Simulation summary

Calculations on polar orthorhombic (Pca21) HfO2 with S on 3.12% of the anion sites (stress-free, Hf32O62S2 cell) with r2SCAN+rVV10 yield an average Bader charge per Hf atom of 2.71 e, an average Bader charge per O atom of -1.36 e and an average Bader charge per S atom of -1.15 e. Calculations on antipolar orthorhombic Pbca Hf₀.₅Zr₀.₅O₂ with 1.56% uncompensated O vacancies on the O sites (lattice-matched to the polar phase's (001) plane under 0% biaxial strain, own minimum-energy orientation, cation disorder from a single Hf₁₆Zr₁₆O₆₃ SQS) with r2SCAN+rVV10 yield an average Bader charge per Hf atom of 2.73 e, an average Bader charge per Zr atom of 2.61 e and an average Bader charge per O atom of -1.36 e.